{"formula": "Zr4In2AlGa", "sg": "P4/mmm", "xc": "r²SCAN-L", "remark": "doubtful: it includes the strain energy of another functional's geometry", "energy of mixing from Zr2InAl and Zr2InGa in the P4/mmm structure [meV/atom]": 4.067}